Simulation summary

Task: estimate the DFT (r2SCAN) result for Mo2N (R-3m).
Answer: EFG Vzz (Mo) -1.87 ×10²¹ V/m², Mo quadrupolar asymmetry parameter ηQ 0.00, magnitude of CQ(Mo) 0.996 MHz, maximum molybdenum nuclear quadrupole resonance (NQR) frequency 0.299 MHz, EFG Vzz (N) -0.47 ×10²¹ V/m² and N quadrupolar asymmetry parameter ηQ 0.00